Compound, Space group, Case, Theory, Remark, Result
diamond cubic Si, Fd-3m, "vacancy of Si next to interstitial H, charge +1", r²SCAN, such values missed their lab check; one k-point can split like atoms by about 0.3 eV; the frozen core may make Si's shifts 10 to 20% too large, "initial-state chemical shift of the silicon 2p binding energy for one atom 2.0 Å from the centre of the defect, referenced to the perfect lattice -0.09 eV; initial-state E_B(defective) − E_B(pristine) for Si 2p, averaged over 3 atoms 2.6 Å from the defect center 0.70 eV; initial-state E_B(defective) − E_B(pristine) for Si 2p, averaged over 3 atoms 3.5 Å from the defect center 0.11 eV; initial-state E_B(defective) − E_B(pristine) for Si 2p, averaged over 6 atoms 3.8 Å from the defect center 0.36 eV; initial-state E_B(defective) − E_B(pristine) for Si 2p, averaged over 2 atoms 4.3 Å from the defect center 0.21 eV"
one added water molecule (whole or as two hydroxyls) in amorphous Ga-Zn oxide (Ga:Zn = 2:1), -, "at a site beside a void where it rests at charge 0 as a whole molecule, with O bonded to Zn at 2.14 Å, Fermi level at the conduction band minimum, against water vapour", DD-PBE0, "a learned potential made the glass; not checked against measurements, and a related check on crystals missed; without dispersion; one site in one model", "E_form, charge state 0 -0.48 eV"
low-density amorphous InGaZnO₄ (5.24 g/cm³), -, "O atom (bonded to 3 In; 3.39 Å from the defect) at an O vacancy (charge 0; the missing O was bonded to 3 In and 1 Zn; nearest metals In at 1.5 Å, In at 2.0 Å, Zn at 2.8 Å, In at 2.8 Å and In at 3.3 Å)", HSE06 on r2SCAN geometries, such values missed their lab check; a learned potential made the glass, nuclear quadrupole coupling constant C_Q of ¹⁷O 5.92 MHz
"SiF₂O(SiH₂O)₂ ring + HF₂⁻ reaction (aqueous, Si-O cleavage at SiF₂-O, strained SiO₂ cluster model)", -, "3 further explicit waters, etchant at 1 mol/L, associative path", ωB97M-V/SMD//B3LYP-D4, this method missed its lab check, third-intermediate (adduct) electronic energy relative to the reactants at infinite separation -55.0 kJ/mol; electronic energy of the fourth transition state relative to the separated reactants (Si-O breaks and H transfer) -54.7 kJ/mol; electronic energy change from the isolated reactants to the product complex -104.9 kJ/mol
an O vacancy in a stack of amorphous HfO2 between TaN(001) electrodes, -, "2.1 Å from the electrode's outer plane at interface 1, at a site bonded to 3 Hf + 1 Ta, 8.0×10¹³ per cm²", PBEsol, one site in one model; only its sign was checked against measurements, "ΔΦ_B,n (> 0 when the effective work function increases) 0.06 eV"
gas-phase ion-pair dissociation e⁻ + BH₂F → BH₂⁺ + F⁻ + e⁻, -, -, B2GP-PLYP-D3(BJ)//ωB97X-D3(BJ), not checked against measurements, reaction threshold energy from thermochemistry at 0 K 12.06 eV
the gas-phase dissociative electron attachment e⁻ + RuI → Ru⁻ + I, -, -, CCSD(T)//ωB97X-D3(BJ), "not checked against measurements; includes a large, rough spin-orbit shift; an atom's spin-orbit lowering may be too small", reaction threshold energy from thermochemistry at 0 K 1.53 eV
solid Al(C17H32N3)(Me)2 (C17H32N3 has SMILES CCN(CC)C(=NC1CCCCC1)[N-]C1CCCCC1), -, "molecular crystal, space group C2/c, 2 formula units per primitive cell", r2SCAN-D4//rev-vdW-DF2, the same calculation in rev-vdW-DF2 missed its lab check on differences between like compounds, vibrationless sublimation energy Δ_subE at 0 K 125.0 kJ/mol; enthalpy of sublimation at 298 K 121.6 kJ/mol; static sublimation energy (D4 dispersion term only) 82.1 kJ/mol
clean Mo(110), -, "reaction MoO2(acac)2 → C10H13MoO6* + H* (by C-H scission; MoO2(acac)2 = bis(acetylacetonato)dioxomolybdenum) at a full inhibitor layer of acetylacetone (enol) (bound by Hacac → C5H7O2* + ½ H2; 3.3 per nm²), 1.54 nm² cell, gas at 10 Pa", transition-state theory on optB88-vdW//r2SCAN+rVV10, not checked against measurements; an unconfirmed saddle; with estimated vibrations, "log10 of the first-order rate constant for reaction of the adsorbed species, in s⁻¹, at 250 °C -10.5"
Ti-Rh compound TiRh₃, Pm3̄m, r2SCAN structure, HSE06 + Boltzmann transport with a constant relaxation time, the same calculation in r2SCAN missed its lab check on Hall coefficients for a constant mean free path, "ordinary Hall effect (OHE) coefficient at 295 K (weak field, negative for electrons) 2.36 ×10⁻¹⁰ m³/C"
diffusion of the Co vacancy along the coincidence interface of B20 CoSi(001) with TiN(001), -, "matched at 4:9 surface cells, rotated by 0°, TiN strained by -2.4% and -2.4%", RPBE, the same calculation in r2SCAN missed its lab check; an idealized interface; not relaxed in its magnetic state; the interface was relaxed in a higher electronic state, energy barrier to migration along [100] 1.85 eV; energy barrier to migration along [010] 2.05 eV
"dried a-SiO₂ with strained, exposed Si atoms and 1.4 free OH groups per nm²", -, surface Si atom (bonded to 4 O; 1.1 Å below the surface's top heavy atom; one of 8 alike), r2SCAN on r2SCAN+rVV10 geometries, "one small patch, and a learned potential made the glass; the surface is metastable, as it has a lower form", "ground-state Bader charge of Si 3.21 e; Si Bader charge (core-hole state, incl. hole charge) 3.41 e; initial-state ΔBE(Si 2p3/2) range across like atoms (max − min) 0.98 eV"
Ge-H cleavage reaction between F⁻(aq) and the Ge(SiH₃)F₂-H cluster model of SiGe, -, "3 further explicit waters, etchant at 1 mol/L, an alternative to the lowest path found, associative path", PBE0-D3(BJ)/SMD//B3LYP-D4, "this method missed its lab check; rough, as a constrained structure stands in for a saddle; ωB97M-V's barriers for Ge and SiGe are far above those from measured etch rates", Gibbs free energy barrier at 25 °C (largest rise from the reactants or any preceding minimum) 134.2 kJ/mol
Ru, P6₃/mmc, "solute element Ag at the (0001)-oriented free surface, unreconstructed, with the B step (close-packed, with a triangular microfacet), on the vicinal (01-19) surface with terraces 10.5 Å wide on average, between A and B steps in turn, one Ag per 8.1 Å of step, with Ag in place of a top-layer Ru atom at the step's foot", PBEsol, converged only to about 0.04 eV, ΔΦ relative to the clean surface 0.01 eV
Cu, Fm-3m, "free-standing 1.86 nm thick (111) film, 9 atomic layers, with 9 O atoms/nm² adsorbed in an ordered layer on the top face, 300 K, current along [1-21]", RPBE on rescaled r2SCAN geometries, not checked against measurements; functionals differ widely on its moments, ballistic conductance per unit width 21.3 G₀/nm; ballistic conductance per unit cross-sectional area 0.863 ×10¹⁵ S/m²; ballistic conductance per unit area relative to bulk 0.804; conductivity relative to bulk at the same constant relaxation time 0.590; ballistic conductance ratio G/G_clean (same crystallographic direction) 0.822
gaseous BMe2(OH2), -, name: aquadimethylboron, binary-encounter-Bethe (BEB) theory on Hartree-Fock orbitals with an ωB97M-V threshold, not checked against measurements, total cross section for ionization by electron impact at 50 eV 10.6 Å²; total cross section for ionization by electron impact at 70 eV 11.1 Å²; total cross section for ionization by electron impact at 100 eV 10.7 Å²; total cross section for ionization by electron impact at 200 eV 8.40 Å²; total cross section for ionization by electron impact at 500 eV 4.90 Å²; total cross section for ionization by electron impact at 1000 eV 2.96 Å²
HfF4(100) with one added HfF4 unit, -, "reaction Hf(acac)2* + 2 F* → HfF2(acac)2(g) at the added Hf atom (originally bonded to 6 F), 1.52 nm² cell", ωB97M-V//r2SCAN+rVV10, not checked against measurements, desorption energy of the etching product 3.19 eV
CCN* dissociation to C2* + N* at the (211) surface of iridium, -, -, optB88-vdW//rev-vdW-DF2, not checked against measurements, reaction energy at infinite separation of the adsorbed species -0.67 eV
amorphous In-Ga-Zn oxide (In:Ga:Zn = 2:3:1), -, "O atom (neighbours Ga at 1.90 Å (which has 3 O), Zn at 1.94 Å (4 O), In at 2.13 Å (5 O); 1.94 Å from the defect) at an O vacancy (charge 0; the missing O was bonded to 2 In, 1 Ga and 1 Zn; nearest metals Ga at 1.6 Å, In at 1.7 Å, Zn at 2.1 Å, In at 2.5 Å and In at 3.5 Å)", HSE06 ΔSCF on r2SCAN geometries, not checked against measurements; a learned potential made the glass, O 1s BE shift vs. mean O BE of the defect-free film -0.40 eV
"rearranged form of amorphous Al2O3 with F, after replacing 3.6 O per nm² by 2 F each", -, "reaction O(surface) + F2(g) → 2 F(surface) + 1/2 O2(g), 1.11 nm² cell", HSE06//r2SCAN+rVV10, "not checked against measurements; a rebuilt layer, which a real surface needn't reach; one patch of a glass that a learned potential made", mean energy change of the reaction on going from zero to this coverage -4.60 eV
La-doped wurtzite AlN with La on 8.33% of cation sites, -, "(0001) film at -3% biaxial strain, one quasi-random Al44La4N48 cell, lowest unconstrained path found for polarization reversal in 48 formula units", HSE06 on r2SCAN+rVV10 geometries, not checked against measurements, ferroelectric switching barrier 52.3 meV per formula unit
the gas-phase dissociation AlMe(OEt)⁻ → AlMe + OEt⁻, -, -, ωB97M-V//ωB97X-D3(BJ), not checked against measurements, fragmentation energy at 0 K 2.79 eV
unimolecular decomposition of AlCl₃(g) to AlCl₂(g) and Cl(g), -, -, PBE0-D3(BJ)//ωB97X-D3(BJ), not checked against measurements, bond dissociation energy at 0 K 4.81 eV
lithium silicide (Li₂Si), R3̄m, r2SCAN structure, PBEsol + Boltzmann transport with a constant mean free path, the same calculation in r2SCAN missed its lab check; so anisotropic that a polycrystal's value can lie far from the mean, "ordinary R_H at 295 K (H ∥ a, low-field limit, negative if electron-like) -4.08 ×10⁻¹⁰ m³/C; low-field ordinary Hall coefficient R_H at 295 K for B ∥ c -1.89 ×10⁻¹⁰ m³/C; direction-averaged ordinary low-field Hall coefficient R_H at 295 K (negative for electrons) -3.35 ×10⁻¹⁰ m³/C"
calcium fluoride (CaF₂), Fm3̄m, "(311) cleavage, fluorite-type structure, a corrugated cut whose sides interlock by 0.82 Å, with F outermost on both sides", r²SCAN, "not checked against measurements; this cut was chosen for its relaxed work, and a flat one may break fewer bonds", "rigid W_sep (both faces together, unrelaxed) 2.15 J m-2; critical cleavage stress σ_c for rigid separation 14.8 GPa; opening δ at σ_max 0.53 Å; unrelaxed work of separation per bond broken 0.22 eV"
Zn(C2H5)(acac) adsorbed on Rh(111), -, acac: acetylacetonate, rev-vdW-DF2, -, "r_max(C–O), adsorbate-internal bonds 1.37 Å"
amorphous Ga2O3, -, "O atom (neighbours Ga at 1.84 Å (which has 4 O), Ga at 1.87 Å (4 O), Ga at 2.08 Å (5 O); 3.33 Å from the defect) at an O vacancy (charge +2; the missing O was bonded to 3 Ga; nearest metals Ga at 2.2 Å, Ga at 2.3 Å, Ga at 2.7 Å, Ga at 3.3 Å and Ga at 3.8 Å), 1 eV broadening, energy scale calibrated to ZnO's measured peak", r2SCAN with half a core hole, such values missed their lab check; a learned potential made the glass, "photon energy at which the O K-edge absorption cross section first reaches 0.25 Mb 532.62 eV; absorption-weighted mean photon energy ⟨E⟩ at the O K edge from 528 to 548 eV 539.10 eV; X-ray absorption peak energy E_p (O K edge, 1st of 2 peaks) 534.8 eV; energy position of oxygen K-edge XANES peak 2 of 2 540.7 eV"
Li-Ru-In compound LiRuIn₂, Fm3̄m, -, r2SCAN with spin–orbit coupling, not checked against measurements, "squared intraband plasma frequency in energy units, ħ²ω_p² 35.9 eV²"
Hf, P63/mmc, slip by 1/3[-12-10] on (10-11), PBEsol on r2SCAN geometries, not checked against measurements, "unstable stacking energy, atoms relaxed laterally as well as along the fault normal 809 mJ/m²"
ionizing collision of an electron with a free BCl₂(NH₃) molecule producing BCl(NH₃) + Cl⁺ + 2e, -, -, CCSD(T)//ωB97X-D3(BJ), not checked against measurements, reaction threshold energy from thermochemistry at 0 K 17.11 eV
interfacial Si dangling bond with two Si and one Ge neighbours at HfO₂/SiO₂ on Si₀.₇₅Ge₀.₂₅(001) coherently strained to Si, -, "0.4 Å into the Si0.75Ge0.25 from interface 1, the upper (001) face of Si0.75Ge0.25 against SiO2, total charge +1, reaction: Si-H + H in a bond of the channel → bare Si + H2", HSE06, one path at one site in one model; this method missed its lab check, activation energy of the reverse reaction 0.57 eV
vapor-phase conversion of RhH(CO)₃ into RhH₂(NH₂)(CO)₃ via NH₃ oxidative addition, -, -, CCSD(T)//ωB97X-D3(BJ), the same calculation in ωB97M-V missed its lab check on transition metals' reaction enthalpies, reaction enthalpy ΔH_r (298 K) 83.2 kJ/mol